| Compound | Symmetry | Theory | Energy of the cheapest swap of two unlike atoms [eV] |
|---|---|---|---|
| Ga7Te10 | R32 | r2SCAN meta-GGA | 2.53 |